DFT results

1. Sn₃Ge₃Si (Imm2, #44): DFT-r2SCAN density of states within about 0.4 eV of the Fermi level 0.059 states/eV per atom
2. (101̄1)-oriented ScAl₂Si₂ surface (P3̄m1, #164), 9.3 Å film: DFT-r2SCAN surface energy 0.89 J/m²
3. RbSrSb (P4/nmm), (100) surface, 14.0 Å film: DFT-r2SCAN electron affinity 2.16 eV
4. Y2HfO5 (C2/c), Ta substituting for Hf, 1 in 4: DFT-HSE06 substitution energy 3.09 eV
5. (112̄0)-oriented Sc₂AsS surface (R3̄m, #166), 5.6 Å film: DFT-HSE06 work function 3.52 eV
6. (110)-oriented NiAu₂ surface (I4/mmm, #139), 8.0 Å film: DFT (LDA) (remark: doubtful) density of states within about 0.2 eV of the Fermi level 1.339 states/eV per atom
7. Hf₃ZrN₂ (P3̄m1, #164), neutral zirconium self-interstitial (Zrᵢ), 36-atom cell, from the pure elements: DFT-PBEsol formation energy 6.14 eV
8. (100)-oriented Sr₂CuO₂ClI surface (I4mm, #107), 5.9 Å film: DFT-PBEsol surface energy 0.88 J/m²
9. Ba4Ga2O (P21/m), neutral Ga vacancy (7-fold site), 28-atom cell: HISS density of states within about 0.4 eV of the Fermi level 0.592 states/eV per atom
10. HfTaAl₄ (F4̄3m, #216), scandium-on-hafnium substitution (ScHf), 1 in 4: DFT-r2SCAN lattice constant a 7.317 Å, mean distance from the doped site to its 16 nearest neighbours 3.083 Å, change in volume per atom 0.472 %
11. Ta4NbMo3 (Pmmm), neutral He interstitial, 32-atom cell: r2SCAN+SOC density of states within about 0.4 eV of the Fermi level 0.816 states/eV per atom
12. Zr₂PtGa₃ (P6₃/mmc, #194), neutral missing zirconium atom (VZr), 36-atom cell, from the pure elements: r2SCAN+SOC (remark: doubtful: it includes the strain energy of another functional's geometry) formation energy 1.99 eV
13. (010)-oriented CaMn₂Bi₂ surface (P2₁/m, #11), 4.0 Å film: PBEsol+SOC (remark: not the ground state) surface energy 0.75 J/m²
14. Sc3RuGa2Zn3 (P-62m): DFT-PBEsol bulk modulus 99 GPa
15. Ag₃SbS₂Se₂ (C2, #5): DFT-HSE06 calculated gap between filled and empty levels 0.905 eV
16. InSiS₃ (C2/m, #12), isolated sheet, 1 layer: mTASK ionization potential 6.44 eV
17. PdAu₃In₂ (C2/m, #12): DFT-PBEsol bulk modulus 109 GPa
18. (110)-oriented TiWCr₂N₂ surface (P4mm, #99), 4.1 Å film: DFT (LDA) (remark: doubtful: it includes the strain energy of another functional's geometry) surface energy 2.34 J/m²
19. AgCuIn2Te4 (I-42m): DFT-HSE06 calculated widest gap near the Fermi level 0.685 eV, calculated gap between filled and empty levels 0.685 eV
20. SrCo₂Ga₅ (Immm, #71), neutral cobalt on the gallium site (CoGa) (8-fold site), 32-atom cell: DFT-r2SCAN (remark: doubtful) density of states within about 0.4 eV of the Fermi level 0.547 states/eV per atom, spin polarisation near the Fermi level -10.09 %, net spin moment of the cell 4.202 μB, largest spin moment on one atom 1.952 μB
21. (112̄0)-oriented Ag₂Al₇ surface (P3̄1m, #162), 5.1 Å film: MGGAC (remark: doubtful) density of states within about 0.2 eV of the Fermi level 0.250 states/eV per atom
22. Zn₄SeSTe₂ (I4̄, #82): DFT-PBEsol volume 24.1 Å³ per atom
23. MnCo₂Al₄ (R3̄m, #166), neutral missing aluminum atom (VAl) (10-fold site), 42-atom cell: DFT-r2SCAN density of states within about 0.4 eV of the Fermi level 0.427 states/eV per atom, spin polarisation near the Fermi level -6.92 %, net spin moment of the cell 2.63 μB, largest spin moment on one atom 3.356 μB
24. CaCu₄Si₃ (P4/mmm, #123), antimony-on-silicon substitution (SbSi) (5-fold site), 1 in 12: DFT-PBEsol substitution energy 0.19 eV